Relaxed structures from a DFT study of Cu(hfac)(vtms) adsorbed on Al-terminated θ-CuAl2(001) precovered with 5.5 C2H5 per nm²

They can include metastable forms and reference structures, such as a clean host or a free molecule. Learned potentials proposed many of the starting structures, and made any amorphous part.

A slab (Al80C30Cu31F6H63O2Si), relaxed in rev-vdW-DF2 with the first 60 atoms held:
213
Lattice="13.5152 0 0 0 13.5152 0 0 0 30" pbc="T T F"
Al 2.275 0.068 6
Al 5.474 0.428 6
Al 13.447 2.275 6
Al 3.131 2.635 6
Al 7.681 2.771 6
Al 10.88 3.131 6
Al 5.338 4.978 6
Al 8.537 5.338 6
Al 13.087 5.474 6
Al 2.771 5.834 6
Al 10.744 7.681 6
Al 0.428 8.041 6
Al 4.978 8.177 6
Al 8.177 8.537 6
Al 2.635 10.384 6
Al 5.834 10.744 6
Al 10.384 10.88 6
Al 0.068 11.24 6
Al 8.041 13.087 6
Al 11.24 13.447 6
Cu 0 0 7.218
Cu 9.461 1.352 7.218
Cu 5.406 2.703 7.218
Cu 1.352 4.055 7.218
Cu 10.812 5.406 7.218
Cu 6.758 6.758 7.218
Cu 2.703 8.109 7.218
Cu 12.164 9.461 7.218
Cu 8.109 10.812 7.218
Cu 4.055 12.164 7.218
Al 3.987 0.924 8.435
Al 7.186 1.284 8.435
Al 11.736 1.419 8.435
Al 1.419 1.779 8.435
Al 9.393 3.627 8.435
Al 12.591 3.987 8.435
Al 3.627 4.122 8.435
Al 6.826 4.482 8.435
Al 1.284 6.33 8.435
Al 4.482 6.69 8.435
Al 9.033 6.826 8.435
Al 12.232 7.186 8.435
Al 6.69 9.033 8.435
Al 9.889 9.393 8.435
Al 0.924 9.529 8.435
Al 4.122 9.889 8.435
Al 12.096 11.736 8.435
Al 1.779 12.096 8.435
Al 6.33 12.232 8.435
Al 9.529 12.591 8.435
Cu 0 0 9.653
Cu 9.461 1.352 9.653
Cu 5.406 2.703 9.653
Cu 1.352 4.055 9.653
Cu 10.812 5.406 9.653
Cu 6.758 6.758 9.653
Cu 2.703 8.109 9.653
Cu 12.164 9.461 9.653
Cu 8.109 10.812 9.653
Cu 4.055 12.164 9.653
Al 2.809 5.797 10.736
Al 10.387 10.962 10.734
Al 2.259 0.036 10.85
Al 5.538 0.386 10.813
Al 13.363 2.272 10.752
Al 10.813 3.138 10.836
Al 5.391 4.975 10.847
Al 8.507 5.294 10.845
Al 13.067 5.477 10.822
Al 0.399 8.004 10.79
Al 2.639 10.385 10.788
Al 0.092 11.248 10.809
Al 3.137 2.636 10.86
Al 7.693 2.778 10.89
Al 10.744 7.669 10.853
Al 4.984 8.247 10.873
Al 8.124 8.566 10.869
Al 8.108 13.062 10.909
Al 11.252 13.508 10.864
Al 5.824 10.77 11.008
Cu 1.364 4.047 12.095
Cu 2.659 8.116 12.054
Cu 12.175 9.447 12.091
Cu 4.01 12.126 12.147
Cu 13.5 13.467 12.13
Cu 9.513 1.335 12.178
Cu 5.39 2.763 12.185
Cu 10.826 5.384 12.153
Cu 6.717 6.807 12.201
Cu 8.058 10.855 12.21
Al 4.238 6.498 12.946
Al 3.928 0.928 13.013
Al 7.147 1.169 12.991
Al 1.405 1.746 13.005
Al 12.607 3.766 12.99
Al 1.159 6.354 12.979
Al 9.102 6.86 13.017
Al 9.959 9.444 13.027
Al 0.904 9.701 12.975
Al 11.812 11.775 12.966
Al 12.112 7.251 13.435
Al 3.575 10.006 13.386
Al 9.956 3.411 13.462
Al 6.139 4.719 13.549
Al 6.178 12.209 13.486
Al 1.816 12.343 13.519
Al 11.751 1.115 13.561
Al 3.397 3.877 13.577
Al 7.365 8.874 13.625
Al 9.225 12.7 13.583
H 4.716 8.484 15.027
C 3.977 9.283 15.213
H 2.222 7.972 15.343
C 9.456 3.351 15.393
C 12.023 7.39 15.444
C 5.637 12.389 15.445
C 12.104 0.94 15.547
H 5.189 1.024 15.542
H 8.377 3.142 15.466
C 2.986 3.647 15.544
C 6.397 4.789 15.537
H 11.878 9.577 15.525
H 4.566 12.128 15.473
C 1.712 12.292 15.535
H 0.154 2.484 15.645
H 1.029 4.636 15.598
C 7.389 9.134 15.628
C 9.104 12.593 15.598
H 12.756 0.057 15.66
H 2.585 2.635 15.704
H 7.465 4.946 15.73
H 7.695 10.187 15.746
H 0.686 11.923 15.734
H 9.95 2.439 15.766
H 12.679 6.596 15.846
H 5.879 6.885 15.843
H 11.003 7.138 15.77
H 13.507 8.956 15.814
H 4.489 10.032 15.836
H 9.941 10.588 15.822
H 6.866 0.635 15.95
H 9.425 5.496 15.852
H 2.38 11.472 15.852
H 8.077 12.308 15.863
H 9.248 0.093 16.008
C 5.829 0.273 16.042
H 1.446 0.9 15.967
H 6.151 3.795 15.952
H 2.378 5.717 15.983
C 2.788 8.687 15.967
C 12.439 8.754 15.994
H 6.372 9.068 16.035
H 11.175 0.697 16.083
H 3.939 3.676 16.1
C 2.008 4.685 16.105
H 4.518 5.789 16.103
H 9.383 8.379 16.13
H 6.155 11.636 16.062
H 11.132 11.876 16.055
C 12.763 2.162 16.188
H 12.091 3.031 16.201
C 9.851 4.559 16.243
C 5.603 5.895 16.236
C 10.08 11.602 16.233
C 2.001 0.034 16.349
H 3.069 0.3 16.309
H 10.941 4.709 16.257
H 8.101 7.165 16.285
H 2.081 9.462 16.298
C 8.333 8.232 16.424
H 3.112 8.143 16.87
H 5.571 0.302 17.116
H 12.27 8.831 17.082
H 13.07 1.966 17.231
H 1.819 4.539 17.183
H 9.518 4.46 17.29
H 5.801 5.913 17.323
H 9.939 11.524 17.325
H 1.717 13.437 17.41
H 8.268 8.436 17.508
H 4.492 11.47 17.75
H 5.367 8.519 18.015
F 0.872 7.177 18.217
H 7.524 10.789 18.235
H 3.682 0.051 18.743
C 4.476 11.531 18.85
F 11.908 13.287 18.818
C 5.238 8.572 19.108
O 1.87 9.547 19.195
C 0.368 7.746 19.334
H 4.207 8.265 19.34
C 7.36 10.798 19.324
Cu 2.548 11.36 19.306
F 12.565 7.444 19.391
C 0.644 9.266 19.353
C 3.977 12.728 19.381
H 5.927 7.841 19.559
H 12.084 9.733 19.634
C 13.087 10.143 19.557
Si 5.592 10.301 19.742
C 13.26 11.528 19.672
H 7.588 11.812 19.688
O 0.826 12.187 19.651
H 8.088 10.106 19.777
F 10.858 11.713 19.913
C 12.012 12.42 19.853
F 0.968 7.16 20.398
H 4.129 12.98 20.437
F 12.107 13.143 20.99
C 5.294 10.408 21.594
H 4.264 10.118 21.852
H 5.471 11.422 21.982
H 5.974 9.729 22.13

A slab (Al80C30Cu31F6H63O2Si), relaxed in rev-vdW-DF2 with the first 60 atoms held:
213
Lattice="13.5152 0 0 0 13.5152 0 0 0 30" pbc="T T F"
Al 2.275 0.068 6
Al 5.474 0.428 6
Al 13.447 2.275 6
Al 3.131 2.635 6
Al 7.681 2.771 6
Al 10.88 3.131 6
Al 5.338 4.978 6
Al 8.537 5.338 6
Al 13.087 5.474 6
Al 2.771 5.834 6
Al 10.744 7.681 6
Al 0.428 8.041 6
Al 4.978 8.177 6
Al 8.177 8.537 6
Al 2.635 10.384 6
Al 5.834 10.744 6
Al 10.384 10.88 6
Al 0.068 11.24 6
Al 8.041 13.087 6
Al 11.24 13.447 6
Cu 0 0 7.218
Cu 9.461 1.352 7.218
Cu 5.406 2.703 7.218
Cu 1.352 4.055 7.218
Cu 10.812 5.406 7.218
Cu 6.758 6.758 7.218
Cu 2.703 8.109 7.218
Cu 12.164 9.461 7.218
Cu 8.109 10.812 7.218
Cu 4.055 12.164 7.218
Al 3.987 0.924 8.435
Al 7.186 1.284 8.435
Al 11.736 1.419 8.435
Al 1.419 1.779 8.435
Al 9.393 3.627 8.435
Al 12.591 3.987 8.435
Al 3.627 4.122 8.435
Al 6.826 4.482 8.435
Al 1.284 6.33 8.435
Al 4.482 6.69 8.435
Al 9.033 6.826 8.435
Al 12.232 7.186 8.435
Al 6.69 9.033 8.435
Al 9.889 9.393 8.435
Al 0.924 9.529 8.435
Al 4.122 9.889 8.435
Al 12.096 11.736 8.435
Al 1.779 12.096 8.435
Al 6.33 12.232 8.435
Al 9.529 12.591 8.435
Cu 0 0 9.653
Cu 9.461 1.352 9.653
Cu 5.406 2.703 9.653
Cu 1.352 4.055 9.653
Cu 10.812 5.406 9.653
Cu 6.758 6.758 9.653
Cu 2.703 8.109 9.653
Cu 12.164 9.461 9.653
Cu 8.109 10.812 9.653
Cu 4.055 12.164 9.653
Al 13.359 2.272 10.747
Al 2.806 5.799 10.738
Al 10.385 10.958 10.739
Al 2.26 0.033 10.848
Al 5.542 0.384 10.811
Al 10.808 3.138 10.841
Al 5.386 4.975 10.84
Al 8.504 5.293 10.84
Al 13.064 5.479 10.824
Al 0.401 8.007 10.794
Al 2.645 10.385 10.791
Al 0.095 11.243 10.795
Al 3.133 2.634 10.855
Al 7.693 2.777 10.888
Al 10.742 7.665 10.852
Al 4.982 8.247 10.873
Al 8.122 8.563 10.871
Al 8.11 13.058 10.905
Al 11.252 13.504 10.863
Al 5.825 10.77 11.006
Cu 1.358 4.05 12.093
Cu 2.658 8.123 12.061
Cu 12.179 9.438 12.098
Cu 13.507 13.46 12.126
Cu 9.518 1.337 12.179
Cu 5.392 2.755 12.176
Cu 10.82 5.373 12.155
Cu 6.716 6.807 12.2
Cu 8.062 10.844 12.21
Cu 4.015 12.13 12.152
Al 4.242 6.497 12.943
Al 3.922 0.933 13.002
Al 7.152 1.159 12.982
Al 1.398 1.75 13.002
Al 12.605 3.753 12.986
Al 1.152 6.362 12.977
Al 9.096 6.847 13.019
Al 9.964 9.428 13.027
Al 0.904 9.735 12.98
Al 11.828 11.766 12.959
Al 12.084 7.243 13.442
Al 3.559 10.024 13.398
Al 9.967 3.406 13.49
Al 3.403 3.882 13.545
Al 6.147 4.706 13.529
Al 6.192 12.191 13.492
Al 11.756 1.097 13.556
Al 7.375 8.87 13.642
Al 1.829 12.401 13.557
Al 9.23 12.7 13.561
H 4.769 8.513 14.974
C 4.027 9.298 15.204
H 5.332 1.074 15.368
C 9.457 3.281 15.419
H 2.314 7.942 15.405
C 12.143 0.899 15.535
H 8.375 3.074 15.473
C 3.008 3.616 15.509
C 6.439 4.795 15.512
C 12.052 7.265 15.458
H 4.599 12.157 15.505
C 5.668 12.413 15.453
H 12.79 0.011 15.63
H 0.26 2.364 15.643
H 1.057 4.599 15.642
C 7.405 9.103 15.649
H 10.008 10.522 15.625
C 1.811 12.279 15.572
C 9.142 12.528 15.572
H 9.937 2.343 15.744
H 2.605 2.602 15.66
H 7.51 4.965 15.676
H 5.845 6.884 15.712
H 0.083 8.797 15.714
H 12.668 6.399 15.763
H 11.033 7.053 15.816
H 4.552 10.047 15.813
H 7.691 10.158 15.788
H 2.478 11.425 15.783
H 0.797 11.912 15.823
H 8.116 12.247 15.846
H 11.949 9.414 15.862
H 9.312 0.008 16.016
C 5.868 0.322 15.979
H 6.928 0.628 15.995
H 3.979 3.628 16.032
H 6.214 3.807 15.956
H 9.432 5.39 16.036
H 2.417 5.686 15.965
C 2.886 8.671 16.006
H 11.17 11.804 15.998
H 11.222 0.667 16.09
H 12.202 3.015 16.103
C 2.055 4.654 16.11
H 9.417 8.371 16.129
C 12.591 8.549 16.089
H 6.396 9.009 16.068
C 10.121 11.498 16.133
H 6.189 11.689 16.1
H 3.187 0.34 16.21
C 12.83 2.114 16.158
H 4.563 5.75 16.154
C 5.649 5.914 16.194
H 8.155 7.136 16.267
H 1.479 0.762 16.391
C 9.851 4.423 16.355
H 10.941 4.565 16.391
C 8.37 8.204 16.424
H 2.174 9.427 16.369
C 2.197 13.451 16.472
H 3.269 8.135 16.893
H 5.476 0.437 17.006
H 13.079 1.953 17.223
H 1.911 4.513 17.196
H 12.668 8.474 17.188
H 9.969 11.309 17.21
H 5.929 6.029 17.255
H 9.508 4.242 17.389
H 8.303 8.39 17.511
H 2.243 13.151 17.534
H 4.816 3.682 17.92
H 2.847 2.264 18.244
F 9.641 1.242 18.354
F 4.121 10.704 18.403
F 6.136 9.954 18.787
H 7.292 5.138 18.871
C 4.541 3.438 18.958
C 3.43 2.6 19.109
H 4.518 6.661 19.134
H 7.754 11.663 19.132
C 7.642 0.289 19.239
O 7.04 1.404 19.245
Cu 5.109 1.548 19.188
C 5.195 10.835 19.209
C 5.702 12.295 19.217
C 7.087 12.519 19.178
C 9.174 0.443 19.342
F 9.836 12.782 19.27
O 4.771 13.149 19.297
C 7.128 4.769 19.897
H 7.659 3.811 19.994
H 2.933 2.487 20.079
C 4.417 6.227 20.142
Si 5.3 4.568 20.266
H 3.342 6.123 20.355
F 9.496 1.023 20.523
F 4.822 10.465 20.459
H 7.589 5.493 20.587
H 4.836 6.951 20.859
C 5.038 3.817 21.969
H 5.568 2.858 22.07
H 3.973 3.641 22.182
H 5.421 4.492 22.75

A slab (Al80C30Cu31F6H63O2Si), relaxed in rev-vdW-DF2 with the first 60 atoms held:
213
Lattice="13.5152 0 0 0 13.5152 0 0 0 30" pbc="T T F"
Al 2.275 0.068 6
Al 5.474 0.428 6
Al 13.447 2.275 6
Al 3.131 2.635 6
Al 7.681 2.771 6
Al 10.88 3.131 6
Al 5.338 4.978 6
Al 8.537 5.338 6
Al 13.087 5.474 6
Al 2.771 5.834 6
Al 10.744 7.681 6
Al 0.428 8.041 6
Al 4.978 8.177 6
Al 8.177 8.537 6
Al 2.635 10.384 6
Al 5.834 10.744 6
Al 10.384 10.88 6
Al 0.068 11.24 6
Al 8.041 13.087 6
Al 11.24 13.447 6
Cu 0 0 7.218
Cu 9.461 1.352 7.218
Cu 5.406 2.703 7.218
Cu 1.352 4.055 7.218
Cu 10.812 5.406 7.218
Cu 6.758 6.758 7.218
Cu 2.703 8.109 7.218
Cu 12.164 9.461 7.218
Cu 8.109 10.812 7.218
Cu 4.055 12.164 7.218
Al 3.987 0.924 8.435
Al 7.186 1.284 8.435
Al 11.736 1.419 8.435
Al 1.419 1.779 8.435
Al 9.393 3.627 8.435
Al 12.591 3.987 8.435
Al 3.627 4.122 8.435
Al 6.826 4.482 8.435
Al 1.284 6.33 8.435
Al 4.482 6.69 8.435
Al 9.033 6.826 8.435
Al 12.232 7.186 8.435
Al 6.69 9.033 8.435
Al 9.889 9.393 8.435
Al 0.924 9.529 8.435
Al 4.122 9.889 8.435
Al 12.096 11.736 8.435
Al 1.779 12.096 8.435
Al 6.33 12.232 8.435
Al 9.529 12.591 8.435
Cu 0 0 9.653
Cu 9.461 1.352 9.653
Cu 5.406 2.703 9.653
Cu 1.352 4.055 9.653
Cu 10.812 5.406 9.653
Cu 6.758 6.758 9.653
Cu 2.703 8.109 9.653
Cu 12.164 9.461 9.653
Cu 8.109 10.812 9.653
Cu 4.055 12.164 9.653
Al 8.461 5.148 10.594
Al 2.833 5.834 10.739
Al 0.109 11.227 10.745
Al 5.548 0.389 10.844
Al 13.43 2.278 10.814
Al 3.156 2.642 10.812
Al 4.938 8.209 10.766
Al 8.19 8.532 10.846
Al 2.642 10.389 10.836
Al 5.815 10.792 10.777
Al 10.364 10.934 10.792
Al 2.273 0.027 10.872
Al 7.638 2.608 10.883
Al 10.912 3.091 10.855
Al 5.33 4.968 10.929
Al 13.131 5.517 10.864
Al 10.73 7.693 10.858
Al 0.436 8.031 10.913
Al 11.24 13.488 10.865
Al 8.063 13.075 10.969
Cu 1.434 4.111 12.097
Cu 10.858 5.397 12.064
Cu 6.628 6.79 12.133
Cu 2.692 8.125 12.109
Cu 12.143 9.424 12.08
Cu 8.074 10.81 12.124
Cu 9.454 1.327 12.214
Cu 5.449 2.754 12.185
Cu 4.044 12.156 12.175
Cu 0.03 13.486 12.159
Al 9.188 3.801 12.898
Al 8.919 6.585 12.854
Al 6.412 9.138 12.854
Al 12.017 11.681 12.918
Al 3.964 0.959 12.976
Al 1.48 1.783 12.992
Al 12.623 3.86 12.971
Al 0.927 9.848 13.015
Al 12.271 7.134 13.123
Al 9.856 9.393 13.113
Al 3.864 9.957 13.345
Al 3.546 3.778 13.436
Al 1.947 6.168 13.357
Al 9.426 12.475 13.381
Al 11.512 0.79 13.535
Al 6.597 4.735 13.521
Al 6.193 11.788 13.486
Al 7.347 2.041 13.61
Al 4.574 7.176 13.574
Al 1.872 12.447 13.681
H 8.236 7.973 14.518
H 9.886 7.304 14.731
C 9.29 8.25 14.749
C 12.545 4.016 14.945
H 13.019 5.007 15.04
C 12.532 7.695 15.05
H 11.975 8.645 14.958
O 1.693 6.156 15.124
H 0.08 7.999 15.086
O 3.579 9.408 15.073
H 10.579 4.872 15.23
H 7.777 0.362 15.316
H 8.947 1.646 15.349
H 10.88 10.369 15.318
H 5.481 13.36 15.318
C 12.132 0.834 15.447
C 7.864 1.45 15.448
H 12.878 1.634 15.388
H 10.597 3.109 15.354
H 13.249 3.337 15.445
C 3.44 3.594 15.43
Cu 1.753 10.144 15.394
C 9.471 12.042 15.355
C 5.785 12.298 15.406
H 12.748 13.435 15.429
C 6.444 4.909 15.519
C 4.186 8.129 15.496
H 4.833 11.738 15.469
H 3.399 13.213 15.474
H 5.212 2.332 15.629
C 11.171 4.019 15.594
F 6.352 9.215 15.609
H 8.586 11.423 15.553
H 11.626 11.93 15.611
C 2.358 12.886 15.618
H 2.366 3.532 15.663
H 3.693 1.475 15.805
H 5.687 5.66 15.783
H 8.221 6.161 15.801
C 10.728 11.335 15.823
H 1.398 1.318 15.924
H 6.063 3.963 15.917
H 3.8 4.537 15.867
H 9.349 12.965 15.934
C 4.194 2.421 16.032
H 8.513 4.435 16.025
H 12.874 9.981 16.112
C 7.776 5.235 16.19
C 2.324 6.48 16.24
C 9.263 8.68 16.231
H 2.496 11.961 16.216
C 5.391 8.557 16.331
H 11.096 6.686 16.369
C 12.145 7.01 16.355
C 3.348 7.338 16.446
H 8.703 9.612 16.363
C 1.633 0.398 16.485
H 12.755 6.128 16.564
H 10.27 8.822 16.633
C 0.171 10.493 16.627
H 11.213 4.096 16.695
C 6.518 12.103 16.736
C 11.402 0.936 16.79
H 10.556 1.635 16.784
H 8.768 7.909 16.841
H 0.039 11.571 16.754
H 7.406 12.731 16.839
H 0.683 0.02 16.886
C 7.418 1.801 16.867
F 6.026 7.523 16.932
H 6.831 11.066 16.896
H 10.723 11.126 16.909
H 6.418 1.416 17.098
H 4.279 2.492 17.132
H 7.415 2.879 17.066
H 11.013 13.48 17.123
F 1.018 4.705 17.215
H 12.278 7.7 17.208
H 2.249 0.707 17.346
H 7.668 5.366 17.282
F 5.04 9.412 17.337
H 0.995 8.699 17.358
C 1.086 9.791 17.399
C 1.808 5.76 17.502
H 3.651 7.394 17.494
H 8.108 1.342 17.598
H 12.094 1.288 17.576
H 5.847 12.369 17.57
H 4 11.412 18.012
F 2.826 5.301 18.275
F 1.072 6.587 18.307
H 2.899 12.706 18.548
C 3.279 11.704 18.785
Si 1.905 10.442 18.988
H 0.07 12.092 19.389
H 3.451 8.53 19.456
H 3.823 11.774 19.741
C 0.495 11.244 19.949
C 2.581 8.983 19.955
H 1.829 8.197 20.109
H 13.198 10.528 20.143
H 2.916 9.33 20.945
H 0.851 11.627 20.918

A slab (Al80C30Cu31F6H63O2Si), relaxed in rev-vdW-DF2 with the first 60 atoms held:
213
Lattice="13.5152 0 0 0 13.5152 0 0 0 30" pbc="T T F"
Al 2.275 0.068 6
Al 5.474 0.428 6
Al 13.447 2.275 6
Al 3.131 2.635 6
Al 7.681 2.771 6
Al 10.88 3.131 6
Al 5.338 4.978 6
Al 8.537 5.338 6
Al 13.087 5.474 6
Al 2.771 5.834 6
Al 10.744 7.681 6
Al 0.428 8.041 6
Al 4.978 8.177 6
Al 8.177 8.537 6
Al 2.635 10.384 6
Al 5.834 10.744 6
Al 10.384 10.88 6
Al 0.068 11.24 6
Al 8.041 13.087 6
Al 11.24 13.447 6
Cu 0 0 7.218
Cu 9.461 1.352 7.218
Cu 5.406 2.703 7.218
Cu 1.352 4.055 7.218
Cu 10.812 5.406 7.218
Cu 6.758 6.758 7.218
Cu 2.703 8.109 7.218
Cu 12.164 9.461 7.218
Cu 8.109 10.812 7.218
Cu 4.055 12.164 7.218
Al 3.987 0.924 8.435
Al 7.186 1.284 8.435
Al 11.736 1.419 8.435
Al 1.419 1.779 8.435
Al 9.393 3.627 8.435
Al 12.591 3.987 8.435
Al 3.627 4.122 8.435
Al 6.826 4.482 8.435
Al 1.284 6.33 8.435
Al 4.482 6.69 8.435
Al 9.033 6.826 8.435
Al 12.232 7.186 8.435
Al 6.69 9.033 8.435
Al 9.889 9.393 8.435
Al 0.924 9.529 8.435
Al 4.122 9.889 8.435
Al 12.096 11.736 8.435
Al 1.779 12.096 8.435
Al 6.33 12.232 8.435
Al 9.529 12.591 8.435
Cu 0 0 9.653
Cu 9.461 1.352 9.653
Cu 5.406 2.703 9.653
Cu 1.352 4.055 9.653
Cu 10.812 5.406 9.653
Cu 6.758 6.758 9.653
Cu 2.703 8.109 9.653
Cu 12.164 9.461 9.653
Cu 8.109 10.812 9.653
Cu 4.055 12.164 9.653
Al 2.332 0.107 10.781
Al 13.401 2.277 10.788
Al 3.163 2.657 10.826
Al 10.845 3.117 10.848
Al 5.279 4.969 10.828
Al 8.509 5.283 10.762
Al 13.094 5.466 10.821
Al 2.79 5.84 10.76
Al 0.43 7.986 10.824
Al 4.98 8.211 10.796
Al 10.383 10.903 10.804
Al 0.118 11.241 10.789
Al 7.674 2.672 10.882
Al 10.664 7.692 10.877
Al 8.184 8.523 10.884
Al 2.683 10.392 10.851
Al 5.884 10.826 10.88
Al 11.222 13.491 10.901
Al 5.511 0.415 10.983
Al 8.079 13.09 11.017
Cu 0.026 -0.001 12.079
Cu 5.375 2.652 12.147
Cu 1.432 4.103 12.143
Cu 10.76 5.369 12.079
Cu 2.724 8.102 12.136
Cu 12.172 9.457 12.083
Cu 4.108 12.164 12.128
Cu 9.505 1.381 12.207
Cu 6.648 6.729 12.178
Cu 8.184 10.817 12.163
Al 12.602 3.85 12.946
Al 6.975 4.35 12.912
Al 12.3 7.121 12.919
Al 6.542 9.111 12.95
Al 1.541 1.705 12.952
Al 0.943 9.626 13.002
Al 12.007 11.803 12.956
Al 1.818 12.166 13.13
Al 3.983 10.014 13.314
Al 11.83 1.295 13.419
Al 2.031 6.128 13.398
Al 8.836 6.208 13.394
Al 10.144 9.829 13.446
Al 6.386 12.239 13.438
Al 4.042 0.77 13.495
Al 7.271 1.444 13.511
Al 3.522 3.592 13.501
Al 9.479 12.668 13.504
Al 9.82 3.522 13.569
Al 4.594 7.357 13.716
C 12.439 6.986 14.874
H 7.388 3.323 15.121
H 11.378 6.852 15.139
O 3.633 9.69 15.086
H 5.846 2.519 15.188
O 1.825 6.064 15.157
H 12.953 6.071 15.185
Cu 1.875 10.674 15.247
H 5.672 10.735 15.244
H 7.408 10.869 15.157
H 9.67 0.785 15.261
H 0.947 1.018 15.284
C 6.922 2.341 15.325
H 0.518 8.419 15.271
H 12.397 9.102 15.273
H 8.587 9.31 15.302
C 6.496 11.459 15.316
H 4.455 12.617 15.266
C 4.258 0.174 15.409
C 12.28 1.018 15.367
C 8.819 6.543 15.359
C 9.585 9.77 15.373
C 9.275 13.286 15.412
H 0.253 2.632 15.533
C 3.573 3.622 15.51
H 8.907 7.617 15.511
H 9.361 10.844 15.452
C 10.011 3.486 15.587
H 6.665 6.307 15.602
C 12.983 8.218 15.556
C 3.985 8.337 15.583
H 8.2 13.442 15.569
H 12.235 13.451 15.553
H 12.182 3.898 15.668
H 12.974 10.965 15.664
H 5.202 0.587 15.786
C 0.125 1.564 15.78
H 9.845 2.433 15.85
H 3.874 2.61 15.811
H 2.527 3.751 15.832
H 4.297 5.66 15.849
H 9.734 6.099 15.772
H 5.544 4.418 15.934
H 11.5 1.461 15.997
H 9.137 4.004 15.997
F 6.366 8.696 16.03
C 7.6 6.032 16.11
C 4.497 4.63 16.174
H 7.593 4.94 16.209
H 2.319 13.159 16.239
C 11.27 4.008 16.28
C 2.057 6.757 16.256
C 0.262 11.388 16.28
H 0.264 12.479 16.333
C 3.184 0.277 16.487
H 11.194 5.075 16.523
C 2.891 7.799 16.451
H 10.869 12.216 16.508
C 5.137 8.511 16.593
H 2.805 1.293 16.659
H 12.96 8.143 16.655
H 10.56 8.284 16.684
C 10.26 9.34 16.676
C 9.897 12.7 16.685
C 7.181 2.006 16.793
C 6.502 11.974 16.756
H 0.308 1.471 16.865
H 11.153 9.942 16.896
H 7.124 12.859 16.914
H 8.207 1.671 16.994
H 7.549 6.445 17.13
H 5.492 12.214 17.111
H 6.498 1.229 17.164
H 11.466 3.481 17.23
F 0.297 5.419 17.211
H 0.75 9.568 17.238
C 0.946 10.646 17.232
H 9.245 11.954 17.157
H 4.405 4.623 17.273
H 7.004 2.9 17.418
F 5.258 7.422 17.395
F 4.934 9.569 17.424
H 6.891 11.187 17.424
H 10.069 13.493 17.435
C 1.365 6.189 17.504
H 2.873 8.204 17.468
H 9.562 9.482 17.52
H 3.577 13.428 17.453
F 2.219 5.408 18.22
F 0.941 7.167 18.355
H 1.512 0.289 18.538
H 3.924 11.578 18.774
H 13.361 13.236 18.818
Si 1.429 11.309 18.941
C 0.897 13.103 19.118
C 3.217 11.077 19.449
H 3.49 10.012 19.486
H 12.792 10.37 19.813
H 0.601 9.197 20.01
C 0.342 10.265 20.072
H 0.977 13.395 20.177
H 3.358 11.494 20.459
H 0.467 10.582 21.12
